{"compound": "Au2 Nb1", "space_group": "P6/mmm, no. 191", "system": "(0001)-oriented surface, terminated by half a plane of Nb, with 2 Au beneath", "method": "DFT-r2SCAN", "work function [eV]": 4.42}